{"compound": "MgCd3Zn2Te6", "space_group": "P3m1", "method": "PET-OMAD-S+D3(BJ) (machine-learned potential)", "G_VRH [GPa]": 14.00, "Hill-averaged Young's modulus [GPa]": 38.11, "single-crystal elastic constant C11 [GPa]": 63.87, "single-crystal elastic constant C12 [GPa]": 37.17, "single-crystal elastic constant C13 [GPa]": 32.18, "single-crystal elastic constant C33 [GPa]": 81.48}
{"compound": "B2Al5As4Sb3", "space_group": "R3m", "method": "PET-OMat-S (machine-learned potential)", "G_VRH [GPa]": 35.42, "Hill-averaged Young's modulus [GPa]": 89.90, "single-crystal elastic constant C11 [GPa]": 105.2, "single-crystal elastic constant C12 [GPa]": 39.47, "single-crystal elastic constant C13 [GPa]": 38.47, "single-crystal elastic constant C33 [GPa]": 146.1}
{"compound": "VZnCd2Sn3", "space_group": "C2/m", "method": "SevenNet-l3i5 (machine-learned potential)", "remark": "not the ground state; doubtful: it relaxed to a cell whose proportions differ from the given one's by over 8%", "G_VRH [GPa]": 9.95, "Hill-averaged Young's modulus [GPa]": 27.99, "Poisson's ratio from the Hill-averaged bulk and shear moduli": 0.406, "polycrystalline P-wave velocity [km/s]": 2.972, "v_t (polycrystal) [km/s]": 1.182, "Debye temperature Θ_D from the average sound velocity [K]": 139.8}
{"compound": "Cs2Se5", "space_group": "C2/m", "method": "r2SCAN meta-GGA", "G_VRH [GPa]": 8.26, "Hill-averaged Young's modulus [GPa]": 21.10, "Poisson's ratio from the Hill-averaged bulk and shear moduli": 0.278, "polycrystalline P-wave velocity [km/s]": 2.452, "v_t (polycrystal) [km/s]": 1.360}
{"compound": "Ga2Al3O8", "space_group": "C2/m", "method": "MACE-MPA-0 (machine-learned potential)", "G_VRH [GPa]": 70.13, "Hill-averaged Young's modulus [GPa]": 183.2, "Poisson's ratio from the Hill-averaged bulk and shear moduli": 0.306, "polycrystalline P-wave velocity [km/s]": 7.549, "v_t (polycrystal) [km/s]": 3.992, "Debye temperature Θ_D from the average sound velocity [K]": 614.4}
{"compound": "HfIrGa5", "space_group": "P4/mmm", "method": "PET-MAD-S 1.6 (machine-learned potential)", "G_VRH [GPa]": 43.70, "Hill-averaged Young's modulus [GPa]": 114.2, "single-crystal elastic constant C11 [GPa]": 173.5, "single-crystal elastic constant C12 [GPa]": 49.66, "single-crystal elastic constant C13 [GPa]": 65.69, "single-crystal elastic constant C33 [GPa]": 177.2}
{"compound": "InB3N4", "space_group": "Cm", "method": "GFN1-xTB (tight binding)", "remark": "doubtful: it relaxed to a cell whose proportions differ from the given one's by over 8%", "G_VRH [GPa]": 41.09, "Hill-averaged Young's modulus [GPa]": 106.3, "Poisson's ratio from the Hill-averaged bulk and shear moduli": 0.293, "polycrystalline P-wave velocity [km/s]": 6.332, "v_t (polycrystal) [km/s]": 3.425, "Debye temperature Θ_D from the average sound velocity [K]": 496.4}
{"compound": "V6WRu", "space_group": "P4/mmm", "method": "SevenNet-0 (machine-learned potential)", "G_VRH [GPa]": 29.02, "Hill-averaged Young's modulus [GPa]": 83.52, "single-crystal elastic constant C11 [GPa]": 263.2, "single-crystal elastic constant C12 [GPa]": 238.2, "single-crystal elastic constant C13 [GPa]": 190.8, "single-crystal elastic constant C33 [GPa]": 293.2}
{"compound": "TiAuZn2", "space_group": "P4/mmm", "method": "MACE-MPA-0 (machine-learned potential)", "G_VRH [GPa]": 46.01, "Hill-averaged Young's modulus [GPa]": 122.2, "single-crystal elastic constant C11 [GPa]": 152.8, "single-crystal elastic constant C12 [GPa]": 102.0, "single-crystal elastic constant C13 [GPa]": 100.0, "single-crystal elastic constant C33 [GPa]": 154.0}
{"compound": "TiNiGe", "space_group": "P-6m2", "system": "on the lattice of TiIrGe", "method": "PET-OMat-S (machine-learned potential)", "G_VRH [GPa]": 56.74, "Hill-averaged Young's modulus [GPa]": 142.7, "single-crystal elastic constant C11 [GPa]": 188.6, "single-crystal elastic constant C12 [GPa]": 64.83, "single-crystal elastic constant C13 [GPa]": 54.42, "single-crystal elastic constant C33 [GPa]": 160.6}
{"compound": "Pd3AuSn2Sb6", "space_group": "R-3", "method": "MACE-MPA-0 (machine-learned potential)", "G_VRH [GPa]": 18.51, "Hill-averaged Young's modulus [GPa]": 51.18, "single-crystal elastic constant C11 [GPa]": 93.88, "single-crystal elastic constant C12 [GPa]": 58.94, "single-crystal elastic constant C13 [GPa]": 61.51, "single-crystal elastic constant C33 [GPa]": 104.7}
{"compound": "Mg2Zn2Se3Te", "space_group": "P3m1", "system": "on the lattice of Cd2Zn2Se3Te", "method": "PET-OMat-S (machine-learned potential)", "G_VRH [GPa]": 18.32, "Hill-averaged Young's modulus [GPa]": 46.98, "single-crystal elastic constant C11 [GPa]": 59.65, "single-crystal elastic constant C12 [GPa]": 24.12, "single-crystal elastic constant C13 [GPa]": 20.37, "single-crystal elastic constant C33 [GPa]": 74.85}
{"compound": "NbAgCu4", "space_group": "F-43m", "method": "PET-OMat-S (machine-learned potential)", "G_VRH [GPa]": 62.90, "Hill-averaged Young's modulus [GPa]": 165.0, "single-crystal elastic constant C11 [GPa]": 211.0, "single-crystal elastic constant C12 [GPa]": 113.6, "single-crystal elastic constant C44 [GPa]": 74.68, "Poisson's ratio from the Hill-averaged bulk and shear moduli": 0.312}
{"compound": "alpha-SnSe", "method": "r²SCAN+rVV10", "G_VRH [GPa]": 18.99, "Hill-averaged Young's modulus [GPa]": 46.88, "Poisson's ratio from the Hill-averaged bulk and shear moduli": 0.234, "measured": "shear modulus = 16 GPa (α), Young's modulus = 39 GPa (α), Poisson's ratio = 0.22 (α)"}
{"compound": "CsKCa2Bi2", "space_group": "P4mm", "method": "PET-OMat-S (machine-learned potential)", "G_VRH [GPa]": 7.35, "Hill-averaged Young's modulus [GPa]": 19.04, "single-crystal elastic constant C11 [GPa]": 31.21, "single-crystal elastic constant C12 [GPa]": 5.46, "single-crystal elastic constant C13 [GPa]": 10.67, "single-crystal elastic constant C33 [GPa]": 22.96}
{"compound": "BaRuN3", "space_group": "C2/m", "method": "PET-OMAD-S (machine-learned potential)", "G_VRH [GPa]": 18.14, "Hill-averaged Young's modulus [GPa]": 49.24, "energy relative to the Pmc21 phase [meV per atom]": 15.64, "Poisson's ratio from the Hill-averaged bulk and shear moduli": 0.357, "polycrystalline P-wave velocity [km/s]": 4.081, "v_t (polycrystal) [km/s]": 1.925}
{"compound": "Fe2BiO", "space_group": "I41/amd", "method": "CHGNet 0.3.0 (machine-learned potential)", "G_VRH [GPa]": 23.35, "Hill-averaged Young's modulus [GPa]": 65.74, "Poisson's ratio from the Hill-averaged bulk and shear moduli": 0.408, "polycrystalline P-wave velocity [km/s]": 4.385, "v_t (polycrystal) [km/s]": 1.729, "Debye temperature Θ_D from the average sound velocity [K]": 223.0}
{"compound": "C23H11F5Se2S2", "space_group": "P-1", "method": "rVV10", "G_VRH [GPa]": 4.90, "Hill-averaged Young's modulus [GPa]": 13.01, "Poisson's ratio from the Hill-averaged bulk and shear moduli": 0.329}
{"compound": "As2Se3", "space_group": "P-3m1", "method": "rev-vdW-DF2", "G_VRH [GPa]": 19.66, "Hill-averaged Young's modulus [GPa]": 50.51, "single-crystal elastic constant C11 [GPa]": 101.5, "single-crystal elastic constant C12 [GPa]": 29.66, "single-crystal elastic constant C13 [GPa]": 17.98, "measured": "As2Se3 (amorphous): shear modulus = 7 GPa (solid-like (unrelaxed) modulus of the glass); As2Se3 (amorphous, glass): Young's modulus = 18.3 GPa"}
{"compound": "Sc4AsTe4", "space_group": "C2/m", "method": "PET-OMAD-S (machine-learned potential)", "G_VRH [GPa]": 36.20, "Hill-averaged Young's modulus [GPa]": 87.97, "Poisson's ratio from the Hill-averaged bulk and shear moduli": 0.215, "polycrystalline P-wave velocity [km/s]": 4.232, "v_t (polycrystal) [km/s]": 2.550, "Debye temperature Θ_D from the average sound velocity [K]": 285.8}
{"compound": "CrNiGe", "space_group": "P63/mmc", "method": "PET-OMat-S (machine-learned potential)", "remark": "not the ground state", "G_VRH [GPa]": 69.12, "Hill-averaged Young's modulus [GPa]": 172.5, "single-crystal elastic constant C11 [GPa]": 306.9, "single-crystal elastic constant C12 [GPa]": 155.2, "single-crystal elastic constant C13 [GPa]": 47.96, "single-crystal elastic constant C33 [GPa]": 106.0}
{"compound": "MnPt4Cd3", "space_group": "Pmmm", "method": "MACE-MPA-0 (machine-learned potential)", "G_VRH [GPa]": 52.93, "Hill-averaged Young's modulus [GPa]": 141.7, "Poisson's ratio from the Hill-averaged bulk and shear moduli": 0.338, "polycrystalline P-wave velocity [km/s]": 3.877, "v_t (polycrystal) [km/s]": 1.917, "Debye temperature Θ_D from the average sound velocity [K]": 249.7}
{"compound": "Ag6Pd", "space_group": "R-3", "method": "EAM (force field)", "G_VRH [GPa]": 33.41, "Hill-averaged Young's modulus [GPa]": 90.71, "single-crystal elastic constant C11 [GPa]": 163.8, "single-crystal elastic constant C12 [GPa]": 83.57, "single-crystal elastic constant C13 [GPa]": 71.56, "single-crystal elastic constant C33 [GPa]": 173.5}
{"compound": "BaInO3", "space_group": "Pm-3m", "method": "MACE-MPA-0 (machine-learned potential)", "G_VRH [GPa]": 43.28, "Hill-averaged Young's modulus [GPa]": 114.1, "single-crystal elastic constant C11 [GPa]": 197.6, "single-crystal elastic constant C12 [GPa]": 57.72, "single-crystal elastic constant C44 [GPa]": 31.07, "Poisson's ratio from the Hill-averaged bulk and shear moduli": 0.318}
{"compound": "Mn2ReAl5", "space_group": "Amm2", "method": "SevenNet-l3i5 (machine-learned potential)", "G_VRH [GPa]": 43.43, "Hill-averaged Young's modulus [GPa]": 117.7, "Poisson's ratio from the Hill-averaged bulk and shear moduli": 0.355, "polycrystalline P-wave velocity [km/s]": 5.535, "v_t (polycrystal) [km/s]": 2.625, "Debye temperature Θ_D from the average sound velocity [K]": 363.1}
{"compound": "Cs2InI5", "space_group": "P4/mmm", "method": "DFT-LDA", "G_VRH [GPa]": 4.06, "Hill-averaged Young's modulus [GPa]": 11.06, "single-crystal elastic constant C11 [GPa]": 29.08, "single-crystal elastic constant C12 [GPa]": 3.20, "single-crystal elastic constant C13 [GPa]": 5.00}
{"compound": "TaNbV2GeSi", "space_group": "Pm", "method": "PET-OMat-S (machine-learned potential)", "G_VRH [GPa]": 76.46, "Hill-averaged Young's modulus [GPa]": 201.8, "Poisson's ratio from the Hill-averaged bulk and shear moduli": 0.320, "polycrystalline P-wave velocity [km/s]": 5.757, "v_t (polycrystal) [km/s]": 2.965, "Debye temperature Θ_D from the average sound velocity [K]": 399.4}
{"compound": "Sr3Bi2Se4Te2", "space_group": "R-3m", "system": "in the Sr3Bi2S4Te2 lattice", "method": "r²SCAN+D3(BJ)", "G_VRH [GPa]": 30.29, "Hill-averaged Young's modulus [GPa]": 77.17, "single-crystal elastic constant C11 [GPa]": 100.1, "single-crystal elastic constant C12 [GPa]": 30.91, "single-crystal elastic constant C13 [GPa]": 42.88}
{"compound": "RbMgP", "space_group": "P4/nmm", "method": "PET-OMAD-S (machine-learned potential)", "G_VRH [GPa]": 18.53, "Hill-averaged Young's modulus [GPa]": 45.33, "single-crystal elastic constant C11 [GPa]": 67.13, "single-crystal elastic constant C12 [GPa]": 9.87, "single-crystal elastic constant C13 [GPa]": 15.56, "single-crystal elastic constant C33 [GPa]": 36.50}
{"compound": "Y4Ni3Pt", "space_group": "P4/mmm", "method": "MACE-MPA-0 (machine-learned potential)", "G_VRH [GPa]": 30.11, "Hill-averaged Young's modulus [GPa]": 81.03, "single-crystal elastic constant C11 [GPa]": 126.1, "single-crystal elastic constant C12 [GPa]": 74.37, "single-crystal elastic constant C13 [GPa]": 61.90, "single-crystal elastic constant C33 [GPa]": 139.1}
{"compound": "In2Ga5PSb6", "space_group": "R3m", "method": "PET-OMAD-S (machine-learned potential)", "G_VRH [GPa]": 22.99, "Hill-averaged Young's modulus [GPa]": 59.37, "single-crystal elastic constant C11 [GPa]": 78.94, "single-crystal elastic constant C12 [GPa]": 30.35, "single-crystal elastic constant C13 [GPa]": 28.59, "single-crystal elastic constant C33 [GPa]": 95.22}
{"compound": "MgZrPdCd", "space_group": "F-43m", "method": "PET-OMat-S (machine-learned potential)", "G_VRH [GPa]": 31.06, "Hill-averaged Young's modulus [GPa]": 84.01, "single-crystal elastic constant C11 [GPa]": 117.4, "single-crystal elastic constant C12 [GPa]": 83.61, "single-crystal elastic constant C44 [GPa]": 46.62, "Poisson's ratio from the Hill-averaged bulk and shear moduli": 0.352}